Task: estimate the LDA result for monoclinic CoFCl (space group P21/m) (up-up-down-down spin configuration).
Answer: theoretical VBM–CBM gap 0.00 eV

Task: estimate the evGW0@r2SCAN result for monoclinic V2LiNaSe3S (space group C2/m).
Answer: theoretical VBM–CBM gap 0.81 eV

Q: What does HSE06 give for tetragonal AlCu3Ir4 (space group I4/mmm)?
A: The theoretical VBM–CBM gap is 0.00 eV.

Task: estimate the SOGGA11 result for Mg2ScPd9 (space group R-3m).
Answer: DOS near EF (about ±0.4 eV) 0.645 states/eV per atom